Simulation summary

monoclinic HfZrGe2O8 (space group #3), +3.38% shear strain between [010] and [001]; DFT (PBEsol); ΔE vs. the undeformed cell 1.226 meV per atom; tangential stress 1.058 GPa
WMoO4 (space group P-6m2), -2% biaxial strain in the (0001) plane; PBE+D3(BJ) (remark: doubtful); ΔE vs. the undeformed cell 20.81 meV per atom
tetragonal Fe2CoNi (space group #123), +1% biaxial strain in the (001) plane, other dimensions held; MEAM (force field); ΔE vs. the undeformed cell 2.902 meV per atom; average in-plane stress (σxx + σyy)/2 (tensile > 0) 3.956 GPa
Ti5Nb (space group Pmmm), +1.2% biaxial strain in the (010) plane; PET-MAD-S 1.6 (machine-learned potential); ΔE vs. the undeformed cell 1.704 meV per atom; average in-plane stress (σxx + σyy)/2 (tensile > 0) 1.383 GPa
TiSiO4 (space group Cmmm), +1% uniaxial strain along [001]; MACE-MPA-0 (machine-learned potential); ΔE vs. the undeformed cell 1.224 meV per atom; uniaxial stress (+ tensile, − compressive) 4.215 GPa
chalcopyrite copper aluminum sulfide (space group #122), -2% uniaxial strain along [001]; DFT (PBE); ΔE vs. the undeformed cell 1.434 meV per atom; uniaxial stress (+ tensile, − compressive) -1.157 GPa
orthorhombic Ag3Cu3Sn2 (space group #25), +0.75% shear strain between [010] and [100]; PET-OMAD-S (machine-learned potential); ΔE vs. the undeformed cell 0.062 meV per atom; tangential stress 0.180 GPa
Pb2SSe, 2D slab, +2% biaxial strain in its plane; DFT (PBE); ΔE vs. the undeformed cell 6.080 meV per atom; average in-plane stress σ2D (+ tensile, − compressive) 0.954 N/m
Cd3HgTe4 (space group Cm), -1.5% biaxial strain in the (010) plane, other dimensions held; DFT (PBEsol); ΔE vs. the undeformed cell 5.093 meV per atom; average in-plane stress (σxx + σyy)/2 (tensile > 0) -1.488 GPa
orthorhombic GeSi7 (space group #38), -0.5% uniaxial strain along [001]; GFN1-xTB (tight binding); ΔE vs. the undeformed cell 0.154 meV per atom; uniaxial stress (+ tensile, − compressive) -0.436 GPa
kesterite copper zinc tin sulfide, +3% biaxial strain in the (001) plane, other dimensions held; r2SCAN meta-GGA; ΔE vs. the undeformed cell 16.40 meV per atom; average in-plane stress (σxx + σyy)/2 (tensile > 0) 4.288 GPa
tetragonal Sr3ZrTi2O9 (space group #123), +0.8% biaxial strain in the (001) plane; rigid-ion Morse (force field); ΔE vs. the undeformed cell 1.699 meV per atom; average in-plane stress (σxx + σyy)/2 (tensile > 0) 2.586 GPa
K2AgAlCl6 (space group Fm-3m), +1.6% biaxial strain in the (001) plane, other dimensions held; DFT (PBE); ΔE vs. the undeformed cell 2.437 meV per atom; average in-plane stress (σxx + σyy)/2 (tensile > 0) 0.876 GPa
monoclinic Ni2GeSi (space group #11), +2% biaxial strain in the (001) plane, other dimensions held; DFT (PBEsol) (remark: doubtful); ΔE vs. the undeformed cell 11.84 meV per atom
orthorhombic Ga2AlAs2Sb (space group #44), +1.5% uniaxial strain along [100]; r2SCAN meta-GGA; ΔE vs. the undeformed cell 1.783 meV per atom; uniaxial stress (+ tensile, − compressive) 1.546 GPa
trigonal Si3CGe2 (space group #156), -1% biaxial strain in the (10-10) plane; PET-OMAD-S (machine-learned potential); ΔE vs. the undeformed cell 2.394 meV per atom; average in-plane stress (σxx + σyy)/2 (tensile > 0) -2.172 GPa